DFT results

Crystal  Space group  Case  Theory  Remark  Result
TiNiSi4  R-3m  (11-20) surface, 3.7 Å film  PBE  -  near-Fermi-level density of states (DOS, window half-width ≈ 0.2 eV) 0.510 states/eV per atom
Fe2RuPb  Fm-3m  (110) surface, 6.5 Å film  PBE  -  net spin moment 1.59 μB/atom
trigonal Mg$_2$Cl$_3$Br  P3m1  neutral chlorine-site vacancy (V$_{\mathrm{Cl}}$) (site 2 of 3), supercell of 24 atoms  PBE+D3(BJ)  -  total magnetic moment per cell 1.005 μB; highest spin magnetic moment among all atomic sites 0.034 μB
tetragonal Sc$_4$InN$_5$  I4/m  neutral scandium-site vacancy (V$_{\mathrm{Sc}}$), supercell of 30 atoms  BLYP  -  highest spin magnetic moment among all atomic sites 0.174 μB
monoclinic GeSi$_7$  Pm  arsenic-for-germanium substitution (As$_{\mathrm{Ge}}$), on 1 of 4 sublattice sites  PET-OMAD-S (machine-learned potential)  -  substitutional energy 0.24 eV
Sn3Ge  Cc  -  PET-OMAD-S (machine-learned potential)  -  ΔE$_{mix}$ vs. Ia-3 Sn and Ia-3 Ge 16.54 meV per atom
PbCl2  -  sheet  HSE06  -  conduction band minimum below the vacuum level 3.99 eV
Ni  -  slab cut parallel to the (11-20) plane, approximately 8 Å thick  LDA  -  net spin moment 0.69 μB/atom
tetragonal Ga$_4$AlN$_5$  I-4  -  PET-MAD-S 1.6 (machine-learned potential)  without LO-TO splitting  top zone-centre optical mode 709 cm-1
2H-MoSe$_2$  -  neutral selenium-on-molybdenum antisite defect (Se$_{\mathrm{Mo}}$), supercell of 24 atoms  PBE+D3(BJ)  doubtful: the moment doesn't fit the electron count, so bands are partly filled on this k-mesh  total magnetic moment per cell 0.603 μB; highest spin magnetic moment among all atomic sites 0.192 μB
trigonal In$_2$Ga$_3$AlAs$_6$  P3m1  silicon-for-gallium substitution (Si$_{\mathrm{Ga}}$) (site 3 of 3), with 16.7% silicon  PBEsol  -  unit-cell edge length a 4.127 Å; cell length c 19.93 Å; average bond length at the dopant site (4 nearest neighbors) 2.429 Å; ΔV$_{atom}$/V$_{atom}$ -0.249 %
tetragonal CuNi (110) surface  P4/mmm  thickness t = 7.0 Å  MEAM (force field)  -  γ$_{surf}$ 1.61 J/m2